Crystal & Space group & System & Functional & Strain normal to the (001) plane [%] \\
\hline
ordered In₀.₅Al₀.₅Sb & P-4m2 & (001) plane strained biaxially by +2% & r2SCAN & -2.068 \\
ordered Cs₀.₂₅K₀.₇₅H & I4/mmm & (001) plane strained biaxially by +1.6% & r2SCAN & -0.496 \\
NbZrAs & I4/mmm & (001) plane strained biaxially by +0.8% & r2SCAN & -0.472 \\
Al₃Mn₄Si & P4/mmm & (001) plane strained biaxially by +2.25% & PBEsol & -3.461 \\
TaNaLi₂S₄ & P-42m & (001) plane strained biaxially by +3% & r2SCAN & -0.313 \\
GeSi₂ & I4₁/amd & (001) plane strained biaxially by +0.8% & r2SCAN & -0.589 \\
MoSi2-type AlAu₂ & I4/mmm & (001) plane strained biaxially by +0.5% & r2SCAN & -0.598 \\
PdPt₆Ti & P4/mmm & (001) plane strained biaxially by +2% & r2SCAN & -2.427 \\